Computed values

orthorhombic CaZn<sub>3</sub>O<sub>4</sub> in Amm2, orthorhombic, (010) biaxial strain, ε = +1% by r²SCAN -> calculated band-gap energy 1.57 eV